DFT results

## CuGeSc (P31m), substitutional Sn impurity at the Ge site (SnGe) (next to 3 Cu and 6 Sc), 1 out of 9
DFT (r2SCAN) results
electronic DOS in a window of about ±0.4 eV centered on the Fermi energy: 0.201 states/eV per atom

## Ba2GaAl (R3m), neutral Ga vacancy, 28-atom cell
BEEF-vdW results
electronic DOS in a window of about ±0.4 eV centered on the Fermi energy: 0.972 states/eV per atom

## Co₄Cu₃Fe (Pmmm)
DFT (PBEsol) results
electronic DOS in a window of about ±0.4 eV centered on the Fermi energy: 0.980 states/eV per atom
spin polarization near the Fermi level: -62.61 %
maximum atom-resolved spin moment: 2.586 μ_B

## Mg4CoIr3Sn4 (I-42m)
vdW-DF-cx+SOC results
electronic DOS in a window of about ±0.4 eV centered on the Fermi energy: 0.467 states/eV per atom

## Ge₃InMg₄Sr₂ (P4̄m2), neutral Mg on the Ge site (MgGe) (4-fold site), 30-atom supercell
r2SCAN+D3(BJ) results
electronic DOS in a window of about ±0.4 eV centered on the Fermi energy: 0.229 states/eV per atom

## Au₃Hf₃Ir₂ (P6̄2m), substitutional Cd impurity at the Au site (CdAu), 1 out of 9
r2SCAN-L results
remark: doubtful
electronic DOS in a window of about ±0.4 eV centered on the Fermi energy: 0.486 states/eV per atom

## Ag₃CuIn₈ (P422), neutral Ag self-interstitial (Agᵢ), 24-atom supercell
DFT (PBEsol) results
electronic DOS in a window of about ±0.4 eV centered on the Fermi energy: 0.337 states/eV per atom

## Al₂C₂HfV₃ (P3m1), neutral missing vanadium atom (Va_V) (site 3 of 3), 32-atom supercell
DFT (r2SCAN) results
electronic DOS in a window of about ±0.4 eV centered on the Fermi energy: 0.493 states/eV per atom

## Ru₁₇Zr (C2/m), close dopant pair
hybrid DFT (HSE06) results
electronic DOS in a window of about ±0.4 eV centered on the Fermi energy: 0.672 states/eV per atom

## Au₂Mg₃Sc₂Zn (P4̄m2)
MS-B86bl results
electronic DOS in a window of about ±0.4 eV centered on the Fermi energy: 0.482 states/eV per atom

## AuBa₂Ca (R3m), substitutional Rb impurity at the Ba site (RbBa) (12-fold site), dopant: Rb, 7.14%
vdW-DF-C09 results
electronic DOS in a window of about ±0.4 eV centered on the Fermi energy: 0.862 states/eV per atom

## HfNbNiSi₂ (C2/m), substitutional Mn impurity at the Ni site (MnNi), 1 out of 6
DFT-LDA results
electronic DOS in a window of about ±0.4 eV centered on the Fermi energy: 0.536 states/eV per atom

## Ag₁₄AuBi (Amm2), neutral O interstitial (Oᵢ), 32-atom supercell
hybrid DFT (HSE06) results
electronic DOS in a window of about ±0.4 eV centered on the Fermi energy: 0.245 states/eV per atom

## S₄Se₄TaW₃ (Pmm2), substitutional Sb impurity at the Se site (SbSe) (next to 3 W), 1 out of 8
rev-vdW-DF2 results
electronic DOS in a window of about ±0.4 eV centered on the Fermi energy: 0.474 states/eV per atom

## N₃Ti₂Zr (P3̄m1), neutral missing N atom (VN) (site 2 of 4), 48-atom supercell
hybrid DFT (HSE06) results
electronic DOS in a window of about ±0.4 eV centered on the Fermi energy: 0.314 states/eV per atom

## LiO₉Ru₂Sr₃ (P3̄), substitutional Ca impurity at the Sr site (CaSr) (site 1 of 2), 1 out of 9
DFT (PBEsol) results
electronic DOS in a window of about ±0.4 eV centered on the Fermi energy: 0.565 states/eV per atom

## Al₄Au₃Ca₂Mg (C222), substitutional Ga impurity at the Al site (GaAl) (site 1 of 3), 1 out of 12
hybrid DFT (HSE06) results
electronic DOS in a window of about ±0.4 eV centered on the Fermi energy: 0.418 states/eV per atom

## BIn₄Sb₅ (Cm)
hybrid DFT (HSE06) results
electronic DOS in a window of about ±0.4 eV centered on the Fermi energy: 0.030 states/eV per atom

## K3ZnF6 (P-1)
PBEsol+D3(BJ)+U results
electronic DOS in a window of about ±0.4 eV centered on the Fermi energy: 1.489 states/eV per atom

## AuCu3-type Pd₃Yb
hybrid DFT (HSE06) results
electronic DOS in a window of about ±0.4 eV centered on the Fermi energy: 1.626 states/eV per atom

## FePtNi2 (I4/mmm)
DFT (r2SCAN) results
electronic DOS in a window of about ±0.4 eV centered on the Fermi energy: 0.723 states/eV per atom
spin polarization near the Fermi level: -63.72 %
maximum atom-resolved spin moment: 3.278 μ_B

## AlInZr₆ (P4/mmm), substitutional Zn impurity at the In site (ZnIn), 1 out of 4
BEEF-vdW results
electronic DOS in a window of about ±0.4 eV centered on the Fermi energy: 0.915 states/eV per atom

## L12 Fe₃Ni
DFT (r2SCAN) results
electronic DOS in a window of about ±0.4 eV centered on the Fermi energy: 0.912 states/eV per atom
spin polarization near the Fermi level: -72.34 %
maximum atom-resolved spin moment: 2.879 μ_B

## HfO₈Ti₂W (P4̄m2)
r2SCAN+SOC results
electronic DOS in a window of about ±0.4 eV centered on the Fermi energy: 0.234 states/eV per atom

## BaGePd₂ (P6₃/mmc), neutral Pd on the Ge site (PdGe), 32-atom supercell
DFT-LDA results
electronic DOS in a window of about ±0.4 eV centered on the Fermi energy: 0.529 states/eV per atom

## NbSi (P2₁3), neutral missing Nb atom (VNb), 32-atom supercell
DFT-LDA results
electronic DOS in a window of about ±0.4 eV centered on the Fermi energy: 0.583 states/eV per atom

## O₄Sr₂Ta (I4/mmm), neutral missing O atom (VO) (next to 1 Ta), 35-atom supercell
DFT (r2SCAN) results
electronic DOS in a window of about ±0.4 eV centered on the Fermi energy: 0.265 states/eV per atom

## CoDyIn₅ (P4/mmm), substitutional Cd impurity at the In site (CdIn) (12-fold site), 1 out of 20
DFT (PBEsol) results
electronic DOS in a window of about ±0.4 eV centered on the Fermi energy: 1.025 states/eV per atom
spin polarization near the Fermi level: -58.68 %
maximum atom-resolved spin moment: 4.667 μ_B

## CoSSe (P2₁3), substitutional Te impurity at the S site (TeS), 1 out of 8
DFT (r2SCAN) results
electronic DOS in a window of about ±0.4 eV centered on the Fermi energy: 0.737 states/eV per atom

## PtSe₄Sn (P3̄m1), substitutional Ga impurity at the Sn site (GaSn), 1 out of 4
r2SCAN+rVV10 results
electronic DOS in a window of about ±0.4 eV centered on the Fermi energy: 0.204 states/eV per atom

## ZnV2O4 (I41/amd), Cr substituting for V, 1 in 8
OFR2 results
electronic DOS in a window of about ±0.4 eV centered on the Fermi energy: 0.430 states/eV per atom
spin polarization near the Fermi level: -1.46 %
net magnetic moment of the simulation cell (spin only): 0.928 μ_B
maximum atom-resolved spin moment: 2.728 μ_B

## AsFe₂PSr (I4mm), substitutional Ga impurity at the As site (GaAs), 1 out of 5
WC results
electronic DOS in a window of about ±0.4 eV centered on the Fermi energy: 0.733 states/eV per atom